Computed values

r²SCAN predicts that NiTiN2 (I-42d) has a largest atomic moment of 1.42 μB, a magnetisation of 0.52 T, a size of the spin polarisation at Fermi level of 100 % and a lead of parallel spins over the best other order of 29 meV per magnetic atom.
r2SCANh gives Ag23CuS8Br8 (No. 8) a volume of 22.1 Å³ per atom.
r²SCAN predicts that Ba4Nb12O19 (No. 139) has a density of 6.85 g/cm³, an energy above competing phases of 28 meV/atom, a cohesive energy of 6.66 eV/atom and a states at Fermi level of 0.20 per eV per atom.
r2SCAN+rVV10 predicts that the (001) surface of LiBaPt (P4/nmm) has a work function of 2.35 eV.
r²SCAN gives La4O5Te (No. 164) a formation energy of -3.42 eV per atom.
r²SCAN predicts that the (20-21) surface of Hf3GaC2 (P63/mmc) has a surface energy of 2.21 J/m².
LDA predicts that a (100) slab of Mg3Cu2 (No. 213) has a work function of 3.86 eV.
r²SCAN predicts that a (110) slab of RhIr3Si2 (No. 115) has a work function of 4.92 eV.
r2SCAN+rVV10 gives ZnBeGe2N4 (No. 82) a density of 5.63 g/cm³, an energy above competing phases of 37 meV/atom and a cohesive energy of 4.68 eV/atom.
r²SCAN predicts that Ta5GeB2 (I4/mcm) has a shear modulus of 168 GPa and a Young's modulus of 412 GPa.
r²SCAN gives Mn4ScN5 (No. 87) a shear modulus of 120 GPa and a Young's modulus of 300 GPa.
r2SCAN+rVV10 predicts that Mn4Se3Br2 (P-3m1) has a density of 5.20 g/cm³ and a cohesive energy of 3.78 eV/atom.
r2SCAN, with the LDA for the positron gives CaCoRuSi2 (No. 119) (vacancy: Co) a positron lifetime in the perfect crystal of 153 ps and a share of the positron within 2 Å of the missing Co of 61 %.
r2SCAN+rVV10 gives BiScO4 (No. 13) a formation energy of -2.21 eV per atom.
r²SCAN gives TaCo4Ga3 (Pmmn) a shear modulus of 93 GPa and a Young's modulus of 240 GPa.
a learned potential, on slabs that it relaxed and DFT didn't gives Ca5Ge2HI (No. 140) (face: (0 0 1)) a mean surface energy of the equilibrium shape, from slabs that a learned potential relaxed and DFT didn't of 0.64 J/m², a share of the equilibrium shape on its main form of face, from slabs that a learned potential relaxed and DFT didn't of 33 %, a flatness of the equilibrium shape, from slabs that a learned potential relaxed and DFT didn't of 1.6, an elongation of the equilibrium shape, from slabs that a learned potential relaxed and DFT didn't of 1, a sphericity of the equilibrium shape, from slabs that a learned potential relaxed and DFT didn't of 0.92 and a share of the equilibrium shape on {001}, from slabs that a learned potential relaxed and DFT didn't of 33 %.
r²SCAN predicts that Cu9Al (No. 51) has a formation energy of -0.06 eV per atom.
r²SCAN gives Ni2AuHg2ZnGa (No. 107) a density of 12.92 g/cm³, an energy above competing phases of 101 meV/atom, a cohesive energy of 2.68 eV/atom and a states at Fermi level of 0.34 per eV per atom.
r²SCAN predicts that LaHf2N3 (No. 194) has a bulk modulus of 197 GPa.
r²SCAN gives a (001) slab of Co3Si (No. 47) a surface energy of 1.94 J/m².
r2SCAN+U+rVV10 gives a (001) slab of Fe2Cr2O9 (No. 15) an ionization energy of 8.48 eV.
r²SCAN gives vanadium diphosphide (No. 140) a bulk modulus of 141 GPa.
r²SCAN gives Ta2Nb3Ni17TlSb2 (P4/mmm) a formation energy of -0.25 eV per atom.
r2SCAN+D4 gives TiVTe4 (No. 10) an exfoliation energy of 18.1 meV/Å² and an exfoliation energy without the dispersion term of 5.8 meV/Å².
r²SCAN gives a (010) slab of Mg2Ti5C2N5 (No. 71) a surface energy of 1.36 J/m².
r2SCAN+rVV10 gives LiNiSn (No. 216) a volume of 17.0 Å³ per atom.
HSE06+D3 predicts that RhPd4HgCd4 (No. 160) has a magnetic moment of 0.00 μB per atom.
HSE predicts that Cs2Zn25Te26 (No. 115) has a theoretical band gap of 1.72 eV.
r2SCAN+rVV10 gives ScSe2 (No. 164) a density of 4.58 g/cm³, an energy above competing phases of 273 meV/atom, a cohesive energy of 4.58 eV/atom and a states at Fermi level of 0.73 per eV per atom.
r²SCAN gives a (001) slab of AlSF (No. 131) a surface energy of 0.81 J/m².
r2SCAN+rVV10 gives KY3S5 (No. 63) a volume of 24.9 Å³ per atom.
r2SCAN+rVV10 gives Cs6Ag3BiTa2Te12 (No. 70) a magnetic moment of 0.00 μB per atom.